DFT results

* monoclinic (P21/c) Hf0.5Zr0.5O2 with Ce on 6.25% of the cation sites, clamped to the polar phase's (111) plane at +3% biaxial strain, in its own lowest orientation, one quasi-random Hf15Zr15Ce2O64 cell: r2SCAN+rVV10 (remark: not checked against measurements) shortest edge of the pseudocubic cell 5.008 Å, middle edge of the pseudocubic cell 5.164 Å, longest edge of the pseudocubic cell 5.364 Å
* P21/c ZrO2 co-doped with 3.12% La on the cation sublattice and 1.56% Cl on the anion sublattice, stress-free, Zr31LaO63Cl SQS supercell, one configuration: HSE06 (remark: not checked against measurements) shortest edge of the pseudocubic cell 5.178 Å, middle edge of the pseudocubic cell 5.251 Å, longest edge of the pseudocubic cell 5.316 Å
* charge-compensated Ba-doped tetragonal HfO2 (P42/nmc) with Ba on 3.12% of cation sites and vacancies on 1.56% of O sites, εxx = εyy = -2% referred to the polar phase's (001) plane, this phase's own lowest-energy orientation, one SQS realization, Hf31BaO63: PBEsol (remark: not checked against measurements; the tetragonal cell is distorted, and is tetragonal only on average) shortest edge of the pseudocubic cell 4.920 Å, middle edge of the pseudocubic cell 5.144 Å, longest edge of the pseudocubic cell 5.165 Å
* orthorhombic HfO2 (Pbcn, nonpolar) doped with 3.12 cation% Sc and 1.56 anion% F, stress-free, Hf31ScO63F SQS supercell, one configuration: LDA (remark: not checked against measurements) shortest edge of the pseudocubic cell 4.881 Å, middle edge of the pseudocubic cell 5.150 Å, longest edge of the pseudocubic cell 5.646 Å
* m-phase Hf0.5Zr0.5O2 (P21/c), uncompensated V_O site fraction 1.56%, εxx = εyy = -2% referred to the polar phase's (111) plane, this phase's own lowest-energy orientation, one SQS realization, Hf16Zr16O63: r2SCAN (remark: not checked against measurements; the monoclinic phase is strongly distorted) shortest edge of the pseudocubic cell 5.053 Å, middle edge of the pseudocubic cell 5.172 Å, longest edge of the pseudocubic cell 5.369 Å
* Si-doped monoclinic Hf0.5Zr0.5O2 (P21/c) with 6.25% of cation sites substituted, εxx = εyy = +1% referred to the polar phase's (111) plane, this phase's own lowest-energy orientation, one SQS realization, Hf15Zr15Si2O64: r2SCAN (remark: not checked against measurements; the monoclinic phase is strongly distorted) shortest edge of the pseudocubic cell 5.051 Å, middle edge of the pseudocubic cell 5.215 Å, longest edge of the pseudocubic cell 5.428 Å
* orthorhombic antipolar HfO2 (space group No. 61, Pbca) containing strontium on 3.12% of its cation sites and charge-balancing oxygen vacancies on 1.56% of its O sites, εxx = εyy = -2% referred to the polar phase's (001) plane, this phase's own lowest-energy orientation, one SQS realization, Hf31SrO63: r2SCAN (remark: not checked against measurements) shortest edge of the pseudocubic cell 4.935 Å, middle edge of the pseudocubic cell 5.154 Å, longest edge of the pseudocubic cell 5.259 Å
* Ge-doped monoclinic ZrO2 (P21/c) with 12.5% of the cations substituted and the dopants clustered on neighboring sites, Zr28Ge4O64 supercell, cell shape and volume relaxed to zero stress: PBEsol (remark: not checked against measurements; the monoclinic phase is strongly distorted) shortest edge of the pseudocubic cell 5.084 Å, middle edge of the pseudocubic cell 5.102 Å, longest edge of the pseudocubic cell 5.346 Å
* HfO2 with the monoclinic P21/c structure, Sc acceptors on 6.25% of the cation sublattice, O-site vacancies (1.56%) providing charge compensation, stress-free, Hf30Sc2O63 SQS supercell, one configuration: r2SCAN+rVV10 (remark: not checked against measurements) shortest edge of the pseudocubic cell 5.099 Å, middle edge of the pseudocubic cell 5.174 Å, longest edge of the pseudocubic cell 5.264 Å
* Hf0.5Zr0.5O2 with the monoclinic P21/c structure, Ga acceptors on 6.25% of the cation sublattice, O-site vacancies (1.56%) providing charge compensation, εxx = εyy = -1% referred to the polar phase's (001) plane, this phase's own lowest-energy orientation, one SQS realization, Hf15Zr15Ga2O63: r2SCAN+rVV10 (remark: not checked against measurements) shortest edge of the pseudocubic cell 4.977 Å, middle edge of the pseudocubic cell 5.191 Å, longest edge of the pseudocubic cell 5.301 Å
* tetragonal HfO2 (P42/nmc) whose cation sites are 6.25% La and 3.12% Ce and whose O sites are 1.56% vacant for charge compensation, stress-free, Hf29La2CeO63 SQS supercell, one configuration: PBEsol (remark: not checked against measurements; the tetragonal cell is distorted, and is tetragonal only on average) shortest edge of the pseudocubic cell 5.108 Å, middle edge of the pseudocubic cell 5.122 Å, longest edge of the pseudocubic cell 5.156 Å
* yttrium-doped ZrO2 in the polar Pca2_1 phase, Y on 6.25% of cation sites with compensating V_O on 1.56% of O sites, εxx = εyy = -2% referred to the polar phase's (001) plane, this phase's own lowest-energy orientation, one SQS realization, Zr30Y2O63: r2SCAN+rVV10 (remark: not checked against measurements) shortest edge of the pseudocubic cell 4.975 Å, middle edge of the pseudocubic cell 5.175 Å, longest edge of the pseudocubic cell 5.304 Å
* charge-compensated Gd-doped tetragonal Hf0.5Zr0.5O2 (P42/nmc) with Gd on 6.25% of cation sites and vacancies on 1.56% of O sites, εxx = εyy = -3% referred to the polar phase's (001) plane, this phase's own lowest-energy orientation, one SQS realization, Hf15Zr15Gd2O63: r2SCAN (remark: not checked against measurements) shortest edge of the pseudocubic cell 4.918 Å, middle edge of the pseudocubic cell 5.126 Å, longest edge of the pseudocubic cell 5.258 Å
* Ce:HfO2, tetragonal P42/nmc, 12.5% cation-site substitution, dopants ordered into adjacent cation planes in turn perpendicular to the polar-phase b axis, Hf28Ce4O64 supercell, cell shape and volume relaxed to zero stress: r2SCAN+rVV10 shortest edge of the pseudocubic cell 5.097 Å, middle edge of the pseudocubic cell 5.102 Å, longest edge of the pseudocubic cell 5.209 Å
* m-phase ZrO2 (P21/c), La dopant at 6.25% of cation sites, O vacancies at 1.56% (charge-compensating) and 3.12% (uncompensated) of O sites, stress-free, Zr30La2O61 SQS supercell, one configuration: r2SCAN (remark: not checked against measurements) shortest edge of the pseudocubic cell 5.162 Å, middle edge of the pseudocubic cell 5.261 Å, longest edge of the pseudocubic cell 5.328 Å
* Ge-doped antipolar orthorhombic Pbca Hf0.5Zr0.5O2 with 6.25% of the cation sites occupied by Ge, εxx = εyy = +2% referred to the polar phase's (001) plane, this phase's own lowest-energy orientation, one SQS realization, Hf15Zr15Ge2O64: r2SCAN (remark: not checked against measurements) shortest edge of the pseudocubic cell 4.928 Å, middle edge of the pseudocubic cell 5.129 Å, longest edge of the pseudocubic cell 5.408 Å